Simulation summary

ScAl3 (Pm-3m, No. 221), B_i migration, P_B2H6 = P_H2 = 1 bar, hypothetical dilute solution with compound formation suppressed / RPBE + harmonic transition-state theory on rescaled r2SCAN geometries and vibrations (remark: not checked against measurements; beyond the dilute limit, so only a formal value) / log10 of the permeability in atoms/(m s) (800 °C): 14.0
isolated system of one neutral germanium atom and one neutral xenon atom, lowest electronic state found, relative to the separated-atom limit / scalar-relativistic LDA (remark: not checked against measurements) / interaction energy (0.3 Å apart): 10187.2 eV / interaction energy (0.35 Å apart): 6896.8 eV / interaction energy (0.4 Å apart): 4836.3 eV / interaction energy (0.45 Å apart): 3400.9 eV / interaction energy (0.5 Å apart): 2456.7 eV / interaction energy (0.6 Å apart): 1385.8 eV
polar orthorhombic (Pca21) ZrO2 with Lu on 6.25% of the cation sites and compensating vacancies on 1.56% of the O sites, (111) film at -2% biaxial strain, one quasi-random Zr30Lu2O63 cell, single domain, axis 1 the long one and 3 along the polarization as counted from fluorite / PBEsol (remark: not checked against measurements) / piezoelectric constant d33,f of a clamped film (along its normal): -3.25 pm/V
Ni2Si (Pnma), 0.2 at.% excess Ni / r2SCAN + transition-state theory with r2SCAN vibrations (remark: this method missed its lab check on diffusion in compounds; a lower path may exist) / Arrhenius activation energy at 300 °C of the net-transport (not tracer) diffusivity of Ni (along a): 2.54 eV / log10 of the net-transport (not tracer) diffusivity of Ni in cm²/s at 100 °C (along a): -35.4 / log10 of the net-transport (not tracer) diffusivity of Ni in cm²/s at 300 °C (along a): -23.4 / log10 of the net-transport (not tracer) diffusivity of Ni in cm²/s at 400 °C (along a): -20.1 / prefactor of the net-transport (not tracer) diffusivity of Ni (along a): 0.08 cm²/s / activation volume of the net-transport (not tracer) diffusivity of Ni (along a): 1.02 atomic volumes